First-principles data

- Be<sub>2</sub>As<sub>2</sub>O<sub>7</sub> (space group Pmn2<sub>1</sub>, no. 31): HSE06 average volume per atom 13.2 Å3/atom
- Y<sub>4</sub>Se<sub>3</sub>S (space group I4/mmm, no. 139): PBEsol Allen–Dynes logarithmic average frequency 12.0 meV, clean-limit London penetration depth 44 nm, superconducting coherence length in the clean limit 154 nm, superconducting gap variation over the Fermi surface 54 %, product λ⟨ω²⟩ of EPC constant and mean square phonon frequency 159 meV²
- hafnium iridium boride Hf<sub>5</sub>Ir<sub>3</sub>B (space group P6<sub>3</sub>/mcm, no. 193), (10-11) facet: PBEsol γ<sub>surf</sub> 2.14 J m-2
- chalcopyrite cadmium tin diphosphide (space group I-42d, no. 122): HSE06 calculated direct band gap 1.17 eV, calculated band gap with SOC 1.16 eV, crystal density 4.77 g/cm^3, energy relative to the most stable decomposition products -17 meV per atom; vs observed: band gap = 1.17 eV (chalcopyrite, direct, lowest interband transition A), band gap = 1.14 eV, density = 4.85 g/cm³ (chalcopyrite, 298 K, X-ray)
- CrBO<sub>3</sub> (chromium orthoborate) (space group R-3c, no. 167): r2SCAN crystal density 4.26 g/cm^3, energy relative to the most stable decomposition products -35 meV per atom, crystal binding energy relative to isolated atoms 6.16 eV/atom
- Ta<sub>2</sub>O<sub>3</sub>N (space group Pn-3m, no. 224): r2SCAN signed spin polarisation of the current (majority +, minority −) 98 %, lowest plasma frequency ω<sub>p</sub> along any direction 2.64 eV, maximum directional plasma frequency ω<sub>p</sub>,max 2.64 eV, ρ<sub>0λ</sub> 17.2 10⁻¹⁶ Ω m², minimum ρλ over the transport axes 17.2 10⁻¹⁶ Ω m², product of bulk resistivity and mean free path along the least favourable axis 17.2 10⁻¹⁶ Ω m²
- Li6BiTe2 (space group P-3m1): r2SCAN+D4 enthalpy of formation -0.91 eV/atom
- copper molybdenum oxide Cu<sub>2</sub>MoO<sub>4</sub> (space group I4<sub>1</sub>/a, no. 88): r2SCAN+U crystal density 3.80 g/cm^3, energy relative to the most stable decomposition products 127 meV per atom